Calculated properties

At the r²SCAN level, Nb4MoC4 (I4/m) shows a volume of 12.1 A^3/atom.
According to r²SCAN, the (310) surface plane of Ho2MgGe2 (P4/mbm) has a surface energy per unit area of 1.32 J m-2.
According to r²SCAN, ZrNi2ZnAl4 (I4/mmm) has a compression modulus of 130 GPa.
At the r²SCAN level, the (101) surface plane of Ag2InGaTe4 (I-4) shows a surface energy per unit area of 0.30 J m-2.
At the r²SCAN+rVV10 level, KHTeOF4 (P2_1) shows a formation enthalpy of -2.22 eV per atom.
At the r²SCAN level, CaLa2Bi2 (P4/mbm) shows an elastic shear modulus of 31 GPa and an E-modulus of 77 GPa.
At the r²SCAN+rVV10 level, Bi3SbSe3 (P2_1/m) shows an elastic shear modulus of 16 GPa and an E-modulus of 40 GPa.
According to r²SCAN, the (110) surface of EuAu2Hg (Cmcm) has an adsorption energy of intact H2 (r²SCAN) of -0.09 eV.